Q: What does DFT-HSE06 give for AlCrF6 (R-3) (temperature: 300)?
A: The proportion of heat-carrying phonon scattering due to 4-phonon interactions at 300 K (Peierls-Boltzmann equation, HSE06 hybrid functional) is 9.0 % and the phonon MFP at 50% of cumulative κL at 300 K from the HSE06 Boltzmann transport equation is 11.8 nm.

Q: What does DFT-HSE06 give for HgGaAlSiAs4 (No. 82) (temperature: 300, grain: 50)?
A: The proportion of heat-carrying phonon scattering due to 4-phonon interactions at 300 K (Peierls-Boltzmann equation, HSE06 hybrid functional) is 16.2 %, the phonon MFP at 50% of cumulative κL at 300 K from the HSE06 Boltzmann transport equation is 258.5 nm and the fraction of bulk lattice thermal conductivity retained at a grain size of 50 nm at 300 K (HSE06) is 33 %.

Q: What does DFT-HSE06 give for Te2O5 (No. 33) (temperature: 300)?
A: The proportion of heat-carrying phonon scattering due to 4-phonon interactions at 300 K (Peierls-Boltzmann equation, HSE06 hybrid functional) is 10.2 % and the phonon MFP at 50% of cumulative κL at 300 K from the HSE06 Boltzmann transport equation is 28.5 nm.

Q: What does DFT-HSE06 give for RuBO3 (R-3c) (temperature: 300)?
A: The proportion of heat-carrying phonon scattering due to 4-phonon interactions at 300 K (Peierls-Boltzmann equation, HSE06 hybrid functional) is 2.0 %, the phonon MFP at 50% of cumulative κL at 300 K from the HSE06 Boltzmann transport equation is 121.2 nm and the κL enhancement of the isotopically pure crystal over natural abundance at 300 K in HSE06 is 6.2 %.

Task: estimate the DFT-HSE06 result for CsNaV2Si4O12 (No. 12) (temperature: 300).
Answer: proportion of heat-carrying phonon scattering due to 4-phonon interactions at 300 K (Peierls-Boltzmann equation, HSE06 hybrid functional) 6.4 % and phonon MFP at 50% of cumulative κL at 300 K from the HSE06 Boltzmann transport equation 17.5 nm

Task: estimate the DFT-HSE06 result for alpha-MnTe (P63/mmc) (temperature: 300).
Answer: proportion of heat-carrying phonon scattering due to 4-phonon interactions at 300 K (Peierls-Boltzmann equation, HSE06 hybrid functional) 13.5 % and phonon MFP at 50% of cumulative κL at 300 K from the HSE06 Boltzmann transport equation 6.0 nm

Task: estimate the DFT-HSE06 result for ZnMnSnN3 (No. 21) (temperature: 300).
Answer: proportion of heat-carrying phonon scattering due to 4-phonon interactions at 300 K (Peierls-Boltzmann equation, HSE06 hybrid functional) 3.8 % and phonon MFP at 50% of cumulative κL at 300 K from the HSE06 Boltzmann transport equation 170.2 nm

Task: estimate the DFT-HSE06 result for MnIr2Se4 (No. 227) (temperature: 300).
Answer: proportion of heat-carrying phonon scattering due to 4-phonon interactions at 300 K (Peierls-Boltzmann equation, HSE06 hybrid functional) 4.2 % and phonon MFP at 50% of cumulative κL at 300 K from the HSE06 Boltzmann transport equation 234.1 nm